We ran PBEsol+DMFT on Hf2Ti2N3 [Imm2] and found that its largest local d moment surviving at long times in the paramagnet is 0.145 μB, its largest instantaneous d-electron local moment is 1.509 μB and its quasiparticle mass enhancement is 1.149.
When rhombohedral Co$_3$Ru [R$\bar{3}$m] is calculated with PBEsol+DMFT, the largest local d moment surviving at long times in the paramagnet is 0.892 μB, the largest instantaneous d-electron local moment is 1.668 μB and the quasiparticle mass enhancement is 2.156.
When ZrNiP [P-6m2] is calculated with PBEsol+DMFT, the largest local d moment surviving at long times in the paramagnet is 0.052 μB, the largest instantaneous d-electron local moment is 0.988 μB and the quasiparticle mass enhancement is 1.076.
When orthorhombic NbZr$_2$HfN$_4$ [Pmmm] is calculated with PBEsol+DMFT, the largest local d moment surviving at long times in the paramagnet is 0.131 μB, the largest instantaneous d-electron local moment is 1.615 μB and the quasiparticle mass enhancement is 1.056.
When D022 Pt$_3$V [I4/mmm] ((100)-plane biaxial strain: +3%) is calculated with PBEsol+DMFT, the largest local d moment surviving at long times in the paramagnet is 0.685 μB, the largest instantaneous d-electron local moment is 1.994 μB and the quasiparticle mass enhancement is 1.428.
When TiVGe [P4/nmm] is calculated with PBEsol+DMFT, the largest local d moment surviving at long times in the paramagnet is 0.177 μB, the largest instantaneous d-electron local moment is 1.848 μB and the quasiparticle mass enhancement is 1.239.
We ran PBEsol+DMFT on Sn2MnTe4 [C2/m] and found that its largest local d moment surviving at long times in the paramagnet is 3.994 μB and its largest instantaneous d-electron local moment is 4.083 μB.
When hexagonal TaVCB [P$\bar{6}$m2] is calculated with PBEsol+DMFT, the largest local d moment surviving at long times in the paramagnet is 0.131 μB, the largest instantaneous d-electron local moment is 1.751 μB and the quasiparticle mass enhancement is 1.188.
We ran PBEsol+DMFT on Na2MnSnS4 [I-4] (on the lattice of Na2MnSnSe4) and found that its largest local d moment surviving at long times in the paramagnet is 4.737 μB and its largest instantaneous d-electron local moment is 4.765 μB.
When hexagonal NiFeP [P$\bar{6}$2m] (applied [11$\bar{2}$0]–[0001] shear of +3.6%) is calculated with PBEsol+DMFT, the largest local d moment surviving at long times in the paramagnet is 1.177 μB, the largest instantaneous d-electron local moment is 2.032 μB and the quasiparticle mass enhancement is 2.785.
We ran PBEsol+DMFT on orthorhombic CuCoEr [Imma] and found that its largest local d moment surviving at long times in the paramagnet is 0.343 μB, its largest instantaneous d-electron local moment is 1.468 μB and its quasiparticle mass enhancement is 1.460.
We ran PBEsol+DMFT on orthorhombic Co$_4$Ca$_2$B$_4$ON [Cmmm] and found that its largest local d moment surviving at long times in the paramagnet is 0.191 μB, its largest instantaneous d-electron local moment is 1.408 μB and its quasiparticle mass enhancement is 1.452.
We ran PBEsol+DMFT on hexagonal TiSe [P$\bar{6}$m2] and found that its largest local d moment surviving at long times in the paramagnet is 0.071 μB, its largest instantaneous d-electron local moment is 1.615 μB and its quasiparticle mass enhancement is 1.285.
When rhombohedral Nb$_3$C$_2$ [R$\bar{3}$c] (same cell size and shape as Zr$_3$C$_2$) is calculated with PBEsol+DMFT, the largest local d moment surviving at long times in the paramagnet is 0.087 μB, the largest instantaneous d-electron local moment is 1.703 μB and the quasiparticle mass enhancement is 1.104.
When tetragonal AlPd$_2$ [I4/mmm] is calculated with PBEsol+DMFT, the largest local d moment surviving at long times in the paramagnet is 0.015 μB, the largest instantaneous d-electron local moment is 0.665 μB and the quasiparticle mass enhancement is 1.018.
We ran PBEsol+DMFT on tetragonal ordered Ta$_{0.5}$Nb$_{0.5}$Al$_3$ [P4/mmm] and found that its largest local d moment surviving at long times in the paramagnet is 0.296 μB, its largest instantaneous d-electron local moment is 1.765 μB and its quasiparticle mass enhancement is 1.083.
We ran PBEsol+DMFT on orthorhombic AlZnAuTi [Pmmm] and found that its largest local d moment surviving at long times in the paramagnet is 0.256 μB, its largest instantaneous d-electron local moment is 1.714 μB and its quasiparticle mass enhancement is 1.210.
When rhombohedral CrRbS$_2$ [R3m] ((10$\bar{1}$0)-plane biaxial strain: -2%) is calculated with PBEsol+DMFT, the largest local d moment surviving at long times in the paramagnet is 3.140 μB and the largest instantaneous d-electron local moment is 3.340 μB.
We ran PBEsol+DMFT on orthorhombic Ni$_4$Pt$_3$MnFe [Imm2] and found that its largest local d moment surviving at long times in the paramagnet is 3.571 μB and its largest instantaneous d-electron local moment is 3.737 μB.
We ran PBEsol+DMFT on rhombohedral MoTa$_2$N$_3$ [R32] and found that its largest local d moment surviving at long times in the paramagnet is 0.094 μB, its largest instantaneous d-electron local moment is 1.657 μB and its quasiparticle mass enhancement is 1.056.
When tetragonal GaHfCo$_2$ [P4/mmm] is calculated with PBEsol+DMFT, the largest local d moment surviving at long times in the paramagnet is 0.181 μB, the largest instantaneous d-electron local moment is 1.421 μB and the quasiparticle mass enhancement is 1.312.
We ran PBEsol+DMFT on Ca2Mn3As2O2 [I-4m2] and found that its largest local d moment surviving at long times in the paramagnet is 4.476 μB and its largest instantaneous d-electron local moment is 4.534 μB.
When orthorhombic GaRuMg [Pmmm] is calculated with PBEsol+DMFT, the largest local d moment surviving at long times in the paramagnet is 0.159 μB, the largest instantaneous d-electron local moment is 1.374 μB and the quasiparticle mass enhancement is 1.216.
When Ta3Ni [Pm-3n] is calculated with PBEsol+DMFT, the largest local d moment surviving at long times in the paramagnet is 0.056 μB, the largest instantaneous d-electron local moment is 1.092 μB and the quasiparticle mass enhancement is 1.074.